First-principles data

crystal & space group & functional & lowest optical phonon at the zone centre (negative if imaginary) [cm⁻¹] \\
\hline
La6Te3SeS2 & C2/m & DFT-PBEsol & 64.48 \\